Calculated properties

Sc3Hf2ZrRu6 [Immm]; vdW-DF2; E_f: -0.78 eV atom⁻¹
Fr2Cd2BrCl5 [Amm2]; r2SCAN+rVV10; E_f: -1.81 eV atom⁻¹